[ωB97M-V//ωB97X-D3(BJ)] gaseous Cr(CO)4(PMe3), name: tetracarbonyl(trimethylphosphine)chromium: Cr 3d contribution to the orbital from which the electron is removed in vertical ionisation = 74 %, O 2p contribution to the orbital from which the electron is removed in vertical ionisation = 14 %, C 2p contribution to the orbital from which the electron is removed in vertical ionisation = 10 %, rms radius of the orbital vacated by ionization without geometry relaxation = 1.6 angstrom